{"compound": "IGZO", "space_group": "P2/m", "system": "Pt dopant on a Ga site, Ga and Zn ordered in rows, charge 0, spin 1/2, about Cs symmetry, nucleus: Zn with 4 O at 1.98 to 2.01 Å, 3.11 Å from the atom with the most spin, mean of 2 alike", "method": "DD-PBE0 on HSE06 geometries", "⁶⁷Zn quadrupolar coupling constant CQ [MHz]": 6.25, "net spin within the atom's Voronoi cell [electrons]": 0.012}
{"compound": "gas-phase dissociative ionization e⁻ + GaMe3(NCMe) → GaMe2(NCMe)⁺ + CH3 + 2 e⁻", "system": "NCMe: acetonitrile", "method": "ωB97M-V//ωB97X-D3(BJ)", "remark": "not checked against measurements", "reaction threshold energy from thermochemistry at 0 K [eV]": 7.94}
{"compound": "SiO2(101) (α-cristobalite) with a surface hydroxyl density of 4.9 nm⁻² in the form of single silanols", "system": "etch step (*NH)(*O)2SiF + HF(g) + NH3(g) → (*O)2SiF2···*NH2 + NH3(g) (HF adding across the Si-N back bond, with NH3 as the proton's relay; NH in place of one of the site's O neighbours), 1.63 nm² slab cell", "method": "r2SCAN+rVV10", "d_Si-F (new bond, product) [Å]": 1.61, "d_N-H (new bond, product) [Å]": 1.02}
{"compound": "CCCC* dissociation into CCC* and C* on the Si-terminated TaSi2(10-12) surface", "method": "r2SCAN+rVV10//rev-vdW-DF2", "remark": "not checked against measurements; the surface itself rearranges", "reaction energy E_rxn, non-interacting separate adsorbates [eV]": 0.61}
{"compound": "Pb3Sr", "space_group": "Pm-3m", "system": "r2SCAN-relaxed structure", "method": "r2SCAN + Boltzmann transport with a constant mean free path", "remark": "not checked against measurements; the lattice has imaginary phonons at 295 K in one or more functionals", "transverse orbital magnetoresistance ratio averaged over three axes for field times mean free path of 100 T nm [%]": 7.5, "transverse orbital magnetoresistance ratio averaged over three axes for field times mean free path of 1000 T nm [%]": 150, "longitudinal orbital MR (three-axis average, field × mean free path = 100 T nm) [%]": 2.6, "longitudinal orbital MR (three-axis average, field × mean free path = 1000 T nm) [%]": 21}
{"compound": "reaction Ir(EtCp)(cod)(g) + 15 HCOOH(g) → Ir(s) + 30 CO(g) + 51/2 H2(g)", "system": "cod: 1,5-cyclooctadiene", "method": "rev-vdW-DF2", "remark": "this method missed its lab check, putting depositions too far uphill", "E_elec(products) − E_elec(reactants) [eV]": 37.64, "Gibbs free energy of reaction at 200 °C and 1 bar partial pressure of each gas [eV]": 4.61, "Gibbs free energy of reaction at 300 °C and 1 bar partial pressure of each gas [eV]": -0.89, "Gibbs free energy of reaction at 400 °C and 1 bar partial pressure of each gas [eV]": -6.43}
{"compound": "aqueous-phase scission of the germanium–silicon bond in Ge(GeH3)(SiH3)(OH)-SiH3 (a molecular model for SiGe) by the OH⁻ ion", "system": "extra explicit waters: 3, etchant: 1 M, mechanism: associative", "method": "r2SCAN-D4/SMD//B3LYP-D4", "remark": "this method missed its lab check; no saddle was found, so a constrained structure stands in for it", "ΔG of TS2 vs. separated reactants (Ge–Si cleavage, 25 °C) [kJ/mol]": 82.7}
{"compound": "bare α-Al2O3(0001)", "system": "intact adsorbed SiH2(NHtBu)2, coverage 0.73 per nm²", "method": "r2SCAN on r2SCAN+rVV10 geometries", "remark": "partly dissociated, with a bond stretched by over 18%; a bond of the surface opens", "ΔVL on adsorption with respect to the adsorbate-free substrate [eV]": -0.49}
{"compound": "gaseous CBrI3", "system": "name: bromotriiodomethane", "method": "ωB97M-V//ωB97X-D3(BJ)", "I 5p character of the orbital vacated on vertical ionization [%]": 100, "RMS radius of the orbital vacated by vertical ionization [Å]": 2.5}
{"compound": "AlN(0001) with three NH2 and one NH3 per four surface Al atoms", "system": "reaction BuPO3H2 → PC4H10O3* + H* (BuPO3H2 = butylphosphonic acid), 1.00 nm² surface unit cell, gas-phase pressure of 10 Pa", "method": "transition-state theory on rev-vdW-DF2//r2SCAN+rVV10", "remark": "this method missed its lab check on sticking probabilities; no saddle was found; the polar slab has an unscreened field; the product can fall back, so it assumes a further step that takes 1 s", "log₁₀ of the net reaction rate per surface site (s⁻¹) at 150 °C, side reactions ignored": 0.2, "log₁₀ of the net reaction rate per surface site (s⁻¹) at 250 °C, side reactions ignored": -2.8, "log₁₀ of the net reaction rate per surface site (s⁻¹) at 350 °C, side reactions ignored": -4.9, "log₁₀ of the net reaction rate per surface site (s⁻¹) at 450 °C, side reactions ignored": -6.4}
{"compound": "clean Ru(0001)", "system": "tricarbonyl(trimethylenemethane)ruthenium adsorbed on a full inhibitor layer of thiophene (bound by thiophene → C4H4S*; 2.5 per nm²), less one molecule per cell,, in-plane cell area 1.57 nm²", "method": "optB88-vdW//r2SCAN+rVV10", "remark": "not checked against measurements; it binds more strongly between the inhibitors", "molecular adsorption energy (negative if bound) [eV]": -0.85}
{"compound": "CH3CHCH* → CH2CHCH* + H* on the Si-terminated CoSi2(111) surface", "method": "r2SCAN+rVV10//rev-vdW-DF2", "remark": "the same calculation in rev-vdW-DF2 missed its lab check", "reaction barrier measured from the adsorbed reactant [eV]": 1.35}
{"compound": "the reaction Al(CH3CH(CH2)CH3)2(EtCp)* → Al(CH3CH(CH2)CH3)(EtCp)* + CH3CH(CH2)CH3* on Al/Co-terminated CoAl(110)", "method": "rev-vdW-DF2", "remark": "this method missed its lab check; the program warned about an electronic state", "reaction barrier measured from the adsorbed reactant [eV]": 0.24, "transition-state energy relative to the gas-phase reactant [eV]": -2.83}
{"compound": "a 6-atom Au cluster on Ti(0001)", "system": "lowest flat-lying form", "method": "DFT (PBEsol)", "remark": "the program warned about an electronic state; the slab's magnetism may be an artefact", "shortest Au-Au internuclear distance in the cluster [Å]": 2.90, "minimum distance to surface Ti atoms [Å]": 2.58, "net spin magnetization of the cluster by Hirshfeld partitioning [μ_B]": 0.0, "E_adh (vs. isolated cluster at its as-adsorbed geometry, positive if bound) [eV]": 20.43}
{"compound": "a-Si3N4 slab carrying 4.3 F and 4.3 NH per nm² of surface", "system": "etch step (*N)2SiF2 + HF(g) → (*N)SiF3 + *NH (HF breaking the Si-N back bond; once the site has reacted with 1 HF), reacting Si: initial d(Si-F) = 1.58, 1.58 Å, d(Si-N) = 1.72, 1.74 Å, 1.72 Å bond broken, 1.16 nm² supercell", "method": "r2SCAN+rVV10", "remark": "not checked against measurements; one patch of a glass that a learned potential made; one site of one small amorphous model; the surface is metastable, as it has a lower form", "adsorption energy ΔE_ads of the unreacted species (more negative = more strongly bound) [eV]": -0.44, "energy of reaction from isolated reactants to product at the most favorable site sampled [eV]": -1.49}
{"compound": "gas-phase reaction BiH2(OEt) → BiH3 + MeCHO", "method": "transition-state theory on ωB97M(2)//PBE0-D3(BJ)", "remark": "not checked against measurements", "log10(k∞/s⁻¹) at 200 °C": -9.7, "log10(k∞/s⁻¹) at 300 °C": -5.7, "log10(k∞/s⁻¹) at 400 °C": -2.8}